Calculated properties

LaAsS (Pnma) was studied in DFT (r2SCAN), where its energy above the convex hull of competing phases equals -95 meV atom⁻¹.
Within DFT-PBE, 15R-SiC is found to have an energy above the convex hull of competing phases of -204 meV atom⁻¹.
Cs2CrTiCl6 (C2/m) was studied in r²SCAN+U, where its energy above the convex hull of competing phases equals 1 meV atom⁻¹.
Tl3MoBr5 (C2/m) was studied in r²SCAN+U, where its energy above the convex hull of competing phases equals 38 meV atom⁻¹.